According to RPBE//r2SCAN+rVV10, the etch step H2O2(g) → H2O (near the surface, with no covalent bond to it) + O (on the site's own Si and its neighbour Si), with the surface's Si-Si (the named bond) parted (the first reaction of H2O2 near the Si-Si chain bond of (*Si)(*SiH)2SiF) on Si(110) with a monolayer of H (one on each outermost Si atom) (1.25 nm² slab model) (remark: r2SCAN+rVV10 missed its lab check on barriers; another bond may react more easily) has an activation energy E_a with respect to the adsorbed reactant state of 0.63 eV, a barrier height relative to the separated reactants of 0.72 eV, a back-reaction barrier of 4.91 eV and a largest energy rise from any state to a later one on the reaction profile (overall barrier) of 0.72 eV.